Computed values

[PET-MAD-S 1.6 (machine-learned potential)] Cd4HgTe5 (R3m): formation energy = -0.51 eV per atom
[DFT-LDA] MgRhZn (Imma, #74): formation energy = -0.41 eV per atom
[r2SCAN meta-GGA] Ir₅ZnAl₄ (P4/mmm, #123): formation energy = -0.92 eV per atom
[MACE-MPA-0 (machine-learned potential)] Sr₂SiO₄ (I4/mmm, #139): formation energy = -2.95 eV per atom; vs experimental value: Sr2SiO4 (phase not stated): formation enthalpy = -2302.9 kJ/mol (298 K)